Calculated properties

crystal & symmetry & case & functional & remark & result \\
\hline
gaseous Si(NsBu2) & - & name: (di-sec-butylamido)silicon & binary-encounter-Bethe (BEB) theory on G0W0 levels//ωB97X-D3(BJ) & not checked against measurements & total ionization cross section at an incident electron energy of 8 eV 0.523 Å²; total ionization cross section at an incident electron energy of 10 eV 1.25 Å²; total ionization cross section at an incident electron energy of 12 eV 2.32 Å²; total ionization cross section at an incident electron energy of 15 eV 5.46 Å²; total ionization cross section at an incident electron energy of 20 eV 12.2 Å²; total ionization cross section at an incident electron energy of 30 eV 21.6 Å² \\
the product complex of the gas-phase ligand exchange NbH2Cl3 + AlH3 → NbH3Cl2 + AlH2Cl & - & singlet & ωB97X-D3(BJ) & - & length of the Nb–Cl bond that is cleaved in the reaction 2.75 Å; Mayer bond order for the niobium–chlorine bond that undergoes cleavage in the reaction 0.33; length of the Al–H bond that is cleaved in the reaction 3.29 Å; Mayer bond order for the aluminum–hydrogen bond that undergoes cleavage in the reaction 0.00; d(Nb–H) for the bond formed by the reaction 1.72 Å; Mayer bond index of the Nb-H bond that the reaction creates 0.95 \\
hydroxylated bixbyite In$_{2}$O$_{3}$(111) with 3.4 bridging OH/nm² & - & reaction O-H* + InMe2(OiPr) → O-InMe(OiPr)* + CH4 (first ligand exchange), cell cross-section 1.78 nm² parallel to the surface & rev-vdW-DF2//r²SCAN+rVV10 & not checked against measurements & E$_{ads}$ of the unreacted molecule (negative = bound) -2.24 eV; ΔE$_{rxn}$ from the separated reactants to the separated products -1.99 eV; reaction energy from separated reactants to adsorbed products, before desorption -2.15 eV; desorption energy of the gaseous product 0.16 eV \\
amorphous indium zinc oxide with an atomic In:Zn ratio of 1:3 & - & O atom (bonded to 4 Zn; 3.05 Å from the defect) at an O vacancy (charge 0; the missing O was bonded to 1 In and 3 Zn; nearest metals Zn at 1.6 Å, Zn at 1.8 Å, Zn at 1.8 Å, In at 2.6 Å and Zn at 3.1 Å) & r²SCAN & such values missed their lab check; a learned potential made the glass & C_Q(¹⁷O) -2.26 MHz; η$_{Q}$ 0.64 \\
bare monoclinic ZrO2(001) & - & ordered monolayer of the carboxylic acid C9H18O2 (R-COOH → RCOO* + H*, R = octyl, H* on a surface anion), 2.48 molecules per nm², 2 per cell & rev-vdW-DF2 & includes a rearrangement of the surface & total number of gauche linkages in the tails 0 per cell; ⟨N$_{bonds}$⟩ (molecule–surface) 2 per molecule; mean bond length between adsorbate O and surface Zr 2.21 Å \\
otherwise adsorbate-free Si(001)-(2×1) slab containing rebonded SB steps & - & reaction GeH3* → GeH2* + H* (decomposition of an adsorbed fragment; the group's H moves to a surface Si atom that is two bonds from its site, and its Ge atom bonds to a surface Si atom that is bonded to its site) at two neighbouring rebonded atoms at a step's foot (Si-GeH3 and Si-H), cell cross-section 4.73 nm² parallel to the surface & r²SCAN+rVV10 & not checked against measurements; a bare dimer is flat rather than buckled in some state; its electronic state is in doubt; the steps were kept buckled, though a level form with spins is lower in some methods & reaction energy ΔE -0.83 eV \\
C dangling bond (backed by three Si, a C adatom over a second-layer C) with added SH near the interface of SiO2 on the polar faces of 4H-SiC & - & 0.4 Å into the amorphous SiO$_{2}$ from interface 1, the Si face (0001) of 4H-SiC against SiO$_{2}$ & HISS & one site in one model; a lower structure may be missing; the passivant also bonds to other atoms; the defect moves or rebonds away from this site; the same calculation in HSE06 missed its lab check & E(+2/+1) − E$_{V}$ in terms of the 4H-SiC valence band edge 1.06 eV \\
amorphous oxide with a metal composition of In:Ga:Zn = 2:1:2 & - & Zn atom (bonded to 4 O; 3.62 Å from the defect) at an O vacancy holding two H (charge 0; as two H on metals; the missing O was bonded to 3 In and 1 Zn; nearest metals In at 2.0 Å, Zn at 2.1 Å, In at 2.2 Å, In at 2.3 Å and Zn at 3.6 Å) & LAK on r²SCAN geometries & such values missed their lab check; a learned potential made the glass & ⁶⁷Zn quadrupole coupling C_Q (eQV_zz/h) -16.9 MHz \\
transition state of the gas-phase ligand exchange Ni(CH2CHCH2)Cp + SiH2I2 → NiCpI + SiH2ICH2CHCH2 & - & step 2 of the 2-step singlet mechanism & ωB97X-D3(BJ) & - & imaginary frequency magnitude 145 cm-1; Ni–Si bond length (additional bond between the reactants) 2.24 Å; MBO(Ni–Si) for the additional bond between reactants 1 and 2 0.57; Σq_Hirshfeld (atoms of reactant 1) 0.21 e \\
amorphous oxide with a metal composition of In:Ga:Zn = 4:1:1 & - & interstitial H (charge -1; with two electrons trapped on metals) & r²SCAN & not checked against measurements; a learned potential made the glass; without the cell's charged background, about 0.2 eV higher per unit of positive charge; with the core hole its sign may differ; some sites may ionize in a larger cell; some sites aren't minima in HSE06; most sites include a lasting rearrangement of the glass; most sites are probably less stable than at charge +1 & initial-state ΔE$_{B}$(O 1s) (mean for non-hydroxyl O within 4 Å of the defect, referenced to the same atoms in the defect-free cell, averaged over 30 sites) -0.02 eV; initial-state ΔE$_{B}$(O 1s) (mean for non-hydroxyl O within 4 Å of the defect, referenced to the same atoms in the defect-free cell, lowest of 30 sites) -0.20 eV; initial-state O 1s core-electron binding energy shift (ΔCEBE) from the same atoms in the defect-free host, averaged over non-hydroxyl O within 4 Å of the defect, maximum of 30 sites sampled 0.13 eV \\
gas-phase dissociation Si(NMe2)(OMe)3⁺ → Si(OMe)3 + NMe2⁺ (rearranged) & - & - & ωB97M-V//ωB97X-D3(BJ) & not checked against measurements & E$_{diss}$ at 0 K 2.52 eV \\
cubic Mo & Im$\bar{3}$m & brittle cleavage along a (100) sheet of Zn solutes occupying Mo lattice sites, 1 Zn per 4 primitive in-plane unit cells (planar density 2.52 × 10¹⁴ cm⁻²), electrically neutral cell, fracture plane between layers initially 1.58 Å apart & r²SCAN & this method missed its lab check; r2SCAN probably overstates the clean faces' magnetism & change in relaxed ideal work of fracture per Zn atom (energy at the new surface minus that in the bulk, negative if embrittling) -1.93 eV; relative shift of the relaxed separation work from the pure-crystal value -11.4 % \\
H loss from CH$_{3}$NH* to give CH$_{2}$NH* and H* on the Si-terminated (210) facet of HfSi (axis convention b < c < a) & - & - & RPBE//rev-vdW-DF2 & not checked against measurements & energy of reaction with all species adsorbed separately 0.41 eV \\
orthorhombic perovskite PbZrO$_{3}$ & Pbam & Au substituting for Zr, dopant-favourable growth limit, (Δμ_Au, Δμ_Zr) = (0, -9.04) eV with respect to the elements & r²SCAN with HSE06 band edges & not checked against measurements & E$_{f}$(q = -4, E$_{F}$ = E$_{VBM}$) 10.81 eV \\
SiHCl$_{2}$ adsorbate on the Si-terminated (011) surface of PtSi (axis setting b < a < c) precovered with 6.3 Cl atoms per nm² & - & 1.58 nm² of surface per periodic cell & RPBE//rev-vdW-DF2 & the same calculation in rev-vdW-DF2 missed its lab check on clean surfaces & ΔE$_{f}$ (vs. HCl(g), SiH$_{4}$(g), H$_{2}$(g)) -0.16 eV; ΔE$_{ads}$ relative to the clean surface (positive = weaker adsorption) 1.76 eV \\
amorphous oxide with a metal composition of In:Ga:Zn = 2:3:1 & - & O atom (bonded to 1 In and 2 Ga; 3.01 Å from the defect) at an O vacancy (charge +2; the missing O was bonded to 1 In, 2 Ga and 1 Zn; nearest metals Zn at 2.2 Å, Ga at 2.3 Å, Ga at 2.3 Å, In at 2.5 Å and Ga at 3.3 Å) & HSE06 on r²SCAN geometries & such values missed their lab check; a learned potential made the glass; includes a lasting rearrangement of the glass & C_Q(¹⁷O) 6.09 MHz \\
clean rhenium (0001) surface & - & ordered monolayer of the phosphonic acid C12H27O3P (R-PO(OH)2 → RPO3H* + ½ H2, R = dodecyl), 1-molecule cell, 5.08 molecules/nm² & rev-vdW-DF2 & this kind of calculation missed its lab check; such changes were mostly too negative & WF shift vs. uncoated substrate -2.74 eV \\
baddeleyite-type HfO$_{2}$ & - & Al substituting for Hf complexed with the Cu interstitial, charge +1, spin 1/2, about C1 symmetry, nucleus: Cu with 5 O at 1.90 to 2.30 Å, 1 Al at 2.49 Å and 1 Hf at 2.69 Å, part of the defect and with the most spin & DD-PBE0 on HSE06 geometries & transition-metal guests' couplings missed their lab check; much of the isotropic part may be the PAW potential's error; the orbital term is left out, and may be large & copper-63 isotropic hyperfine parameter -323 MHz \\
a free-standing (110) film of 6 cation layers cut from rutile (P42/mnm) TiO2 & - & 2×1 cell, bare, doped with 1 Y for Ti and 1 interstitial H per 38 Å² cell, dopants in the outermost cation layer & LDA on r²SCAN+rVV10 geometries & the same calculation in r2SCAN+rVV10 missed its lab check & segregation energy ΔE$_{seg}$ (zero for Y at the film centre, negative = more stable) -0.668 eV per Y \\
hafnon (HfSiO$_{4}$) & - & Ti substituting for Hf complexed with a missing Hf atom, in the q = 0 charge state & r²SCAN & - & QTAIM charge of a single Si atom 4.0 Å away from the defect centre 3.19 e; QTAIM charge of a single Hf atom 4.5 Å away from the defect centre 2.72 e \\
Ta(CH$_{3}$)$_{3}$Cl$_{2}$ adsorbed on the Si-terminated (10$\bar{1}$2) face of TaSi$_{2}$ after preadsorption of 3.9 N(CH$_{3}$)$_{2}$ species per nm² & - & 1.53 nm² of surface per periodic cell & optB88-vdW//rev-vdW-DF2 & the same calculation in rev-vdW-DF2 missed its lab check on clean surfaces & adsorption energy (negative values indicate binding) -0.68 eV \\
uncovered (111) face of CoSi$_{2}$ with a terminal silicon–cobalt–silicon trilayer & - & surface Si atom (bonded to 3 Co and 2 Si, and to Si of the adsorbate; level with the adsorbate-free surface's top heavy atom) beside reacted SiBr4 (split into Br2Si (on Co and Si) and 2 × Br (on Co and Si)), surface coverage 0.91 nm⁻² & r²SCAN ΔSCF on r²SCAN+rVV10 geometries & its lab check passed, but had no case like this; other products may be lower & Si 2p3/2 binding energy (referenced to the Fermi level, calibrated to one measured line) 98.83 eV; XPS chemical shift of Si 2p3/2 from the substrate component -0.56 eV; initial-state Si 2p3/2 chemical shift referenced to the substrate signal -0.43 eV; final-state contribution to the Si 2p3/2 core-level shift relative to the substrate peak -0.13 eV \\
2H-WSe$_{2}$ & - & Re substituting for W complexed with the H interstitial, 2H polytype, at the measured lattice, charge 0, C2v symmetry, atom: the defect's H, with 2 W as neighbours & r²SCAN & - & highest local vibrational mode (LVM) frequency with only this atom allowed to move 1412 cm-1; Einstein wavenumber along the intermediate principal axis (all other atoms fixed) 1297 cm-1; ν̃_E (softest axis, all other atoms fixed) 868 cm-1 \\
zinc-doped γ-InSe, R3m, with Zn substituting for 6.25% of the In atoms (1.1×10²¹ /cm³) & - & bulk, supercell with neutral dopants, site next to 3 Se and 1 In in the lower (−z) half-layer, fixed undoped r2SCAN+rVV10 lattice, Wyckoff site symmetry 3m, spin-orbit coupling omitted & r²SCAN on r²SCAN+rVV10 geometries & not checked against measurements; another form is close in energy, and other methods may prefer it; the mass is rough, as the band is strongly mixed & doped-to-undoped band velocity ratio at the Fermi surface, corrected for supercell band folding 1 \\
the reaction Ta(NH3)Cp2* → Ta(NH3)(Cp)* + (Cp)* on N-terminated ε-TaN(10-11) & - & - & harmonic transition-state theory on rev-vdW-DF2 & this method missed its lab check on barriers; a much lower path may exist; an earlier saddle may be higher; only an estimate, as no saddle converged & log10(k$_{f}$/s⁻¹) at 200 °C -0.1; log10(k$_{f}$/s⁻¹) at 300 °C 2.5; log10(k$_{f}$/s⁻¹) at 400 °C 4.4; log10 of the reverse reaction rate per site in s⁻¹ at unit coverages and 300 °C -4.0 \\
aqueous conversion of [NiF(H2O)5]²⁺ (octahedral, doublet) to [Ni(HF)(OH)(H2O)4]²⁺ (octahedral, quartet) & - & stoichiometry completed with H₂O(l) & PBE0-D3(BJ)/SMD//B3LYP-D4 with no outer waters & not checked against measurements & standard Gibbs energy difference (products − reactants) at 25 °C 7.9 kJ mol⁻¹ \\
the reaction ZrCpCl3* → Zr(cyclo[CCHCHCHCH])Cl3* + H* on Al-terminated D023-ZrAl3(110) & - & - & RPBE//rev-vdW-DF2 & further bonds break past the saddle & forward activation barrier from the adsorbed reactant 1.04 eV; apparent activation energy relative to the gas-phase reactant 0.89 eV \\
amorphous InGaZnO4 with 6.9 OH per nm² & - & band of the antisymmetric Zn-O stretch of O bonded to Al and two Zn (mixed with the skeletal bend at Al bonded to two Cl and two O; one mode per cell) at the reacting site before the step O-H* + O-AlCl2* → (O)2AlCl* + HCl (earlier: AlCl3 monomer binds at O-H and loses Cl as HCl), 1.2 nm² cell & r²SCAN+rVV10 & not checked against measurements; one small patch, and a learned potential made the glass; other bonds also changed, which the equation doesn't show & out-of-plane IR intensity per cell 0.8 km/mol \\
β-Si3N4(0001) with 6.0 NH2 and 6.0 NH per nm² & - & band of the symmetric N-H stretch of weakly hydrogen-bonded NH2 bonded to Hf and Si (one mode per cell) at the reacting site before the step N-Hf(NH2)(NMe2)2* + NH3 → N-Hf(NH2)2(NMe2)* + HNMe2 (earlier: Hf(NMe2)4 binds at N-H and loses NMe2 as HNMe2, then NH3 replaces the grafted group's NMe2 with NH2, releasing HNMe2), 1.5 nm² cell & GGA-PBEsol & not checked against measurements & out-of-plane IR intensity per cell 0.1 km/mol \\
ScF$_{3}$(100), fivefold site & - & reaction Sc(NH2)2* + F* + NH3(g) → Sc(NH2)3* + HF(g) at a top Sc atom (originally bonded to 5 F), simulation cell with a 1.62 nm² cross-section parallel to the surface & HSE06-D3(BJ)//r²SCAN+rVV10 & not checked against measurements; a state may be metastable; includes a rearrangement of the surface & ΔE$_{uptake}$ of the ligand 1.43 eV \\
single In atom on freestanding pristine monolayer InSe & - & - & rev-vdW-DF2 on r²SCAN+rVV10 geometries & the same calculation in r2SCAN+rVV10 missed its lab check; may not be converged & energy at the penetration transition state, referenced to the free atom 0.56 eV \\
the reactant complex of the gas-phase ligand exchange Ti(CH3)2Cp2 + AlCl3 → Ti(CH3)Cp2Cl + Al(CH3)Cl2 & - & singlet & PW6B95-D3(BJ)//ωB97X-D3(BJ) & not checked against measurements & H(298 K) − ΣH(free reactants, 298 K) -96.6 kJ mol⁻¹ \\